{"formula": "ordered Si0.75Ge0.25C", "sg": "No. 221", "xc": "r2SCAN+rVV10", "energy relative to the composition-weighted average of GeC and SiC in their Fm-3m forms [meV atom⁻¹]": 71.73}